First-principles data

KNaTa$_{2}$O$_{6}$ in Fm-3m by HSE → volume 12.5 Å³ per atom
Mg$_{3}$La$_{3}$Sc$_{3}$CdIn$_{2}$ in Imm2 by r²SCAN → mean Cd–neighbor distance (8 nearest neighbors) 3.255 Å
Ga$_{2}$AlN$_{2}$As in P3m1, keeping the Ga$_{2}$AlN$_{2}$P lattice by r²SCAN → mean NN distance 1.996 Å, average distance from the As site to its 4 nearest neighbors 2.312 Å
SrSn2Br5Cl in Cm by GGA-PBEsol → formation energy per atom -1.39 eV per atom
AuPd in Pmmn, keeping the AuCu lattice by HSE12s (remark: doubtful: it relaxed to a cell whose proportions differ from the given one's by over 8%) → density of electronic states g(E) within roughly 0.2 eV on either side of the Fermi level 0.349 states/eV per atom, ⟨v$_{F}$⟩ 7.095 10⁵ m/s
YAu2Zn3 in P6/mmm by GGA-PBEsol → bulk resistivity × MFP, basal plane 18.67 10⁻¹⁶ Ω m², out-of-plane (c-axis) ρλ product 12.54 10⁻¹⁶ Ω m², isotropic Poisson ratio (VRH) 0.316, v$_{L}$ (polycrystal) 4.107 km s⁻¹, v$_{t}$ (polycrystal) 2.130 km s⁻¹, Debye temperature from elastic wave velocities 273.3 K
SnPtSe4 in Imma by MGGAC → electron band mass 0.41 m_e
GaAl$_{3}$P$_{3}$N in Pmm2 by GGA-PBEsol (remark: without LO-TO splitting) → highest phonon wavenumber at q = 0 (without LO–TO splitting) 519 cm⁻¹
PbBeZn$_{2}$S$_{4}$ in P3m1 by HSE → computed minimum direct energy gap 1.887 eV
Cd$_{2}$ZnF$_{6}$ in P-3m1 by mBEEF → formation energy per atom -2.27 eV per atom
Ca$_{3}$Al$_{2}$Te$_{6}$ in R3 by GGA-PBEsol → elastic constant C$_{13}$ 7.58 GPa, elastic constant C$_{33}$ 32.83 GPa, elastic constant C$_{44}$ 6.97 GPa, isotropic Poisson ratio (VRH) 0.349, v$_{L}$ (polycrystal) 2.638 km s⁻¹, v$_{t}$ (polycrystal) 1.269 km s⁻¹
Ba$_{4}$SnSiTe$_{8}$ in Pm by r²SCAN → hole eff. mass (directional harmonic avg.) 0.363 m_e